Q: What does r²SCAN give for the Si-site vacancy in the interface region of SiO2 on a 4H-SiC(1-100) substrate (on the 4H-SiC side, 5.6 Å from interface 2, site with 4 C nearest neighbors) (remark: one site in one model; the defect moves or rebonds away from this site; the same calculation in HSE06 missed its lab check)?
A: The effective correlation energy U for defect charge q = +1 is 0.77 eV, the effective correlation energy U for defect charge q = 0 is -0.49 eV and the effective correlation energy U for defect charge q = -1 is 0.90 eV.

Task: estimate the HSE06 result for interstitial O near the interface of Al2O3 on cation-terminated In0.5Ga0.5As(001) (6.0 Å into the In0.5Ga0.5As from interface 2, the lower cation-terminated (001) face of In0.5Ga0.5As against Al2O3, bonded to 1 As + 1 Ga + 1 In at charge +2, bonded to 2 Ga + 2 In at charge -2) (remark: one site in one model; its depth differs with its charge; this method missed its lab check).
Answer: effective correlation energy U for defect charge q = +1 -0.42 eV